Calculated properties

Q: What does a mean-field microkinetic model on RPBE//rev-vdW-DF2 (worse than guessing on published processes) give for thermal ALD growth of Ir on the Ir(211) substrate with an Ir(MeCp)(chd) half-cycle followed by the CH₃OH half-cycle (doses: 10 Pa for 2 s then 100 Pa for 10 s, with 5 s purges, chd: 1,3-cyclohexadiene) (remark: this model missed its lab check; every site acts as a step edge in the model; the precursor already loosens a ligand as it lands; the model has no sink for the precursor's carbon, so any that stays limits growth; no growth of Ir, with solid C favoured; that may be false, as this functional puts deposition too far uphill)?
A: The net per-cycle Ir growth at 200 °C is 0.0083 atoms/nm², the net per-cycle Ir growth at 300 °C is 0.00 atoms/nm² and the net per-cycle Ir growth at 400 °C is 0.00 atoms/nm².